Simulation summary

ScGe2 (space group Cmcm), +2% biaxial strain in the (001) plane
functional: r2SCAN
electronic DOS in a window of about ±0.2 eV centered on the Fermi energy: 0.408 states/eV per atom
elastic strain energy: 6.775 meV per atom
half-trace of the in-plane stress tensor (compression negative): 2.901 GPa

HfZrCdAg (space group P4mm)
functional: optB86b-vdW
electronic DOS in a window of about ±0.2 eV centered on the Fermi energy: 0.481 states/eV per atom
Fermi-surface average of vF: 4.543 10⁵ m/s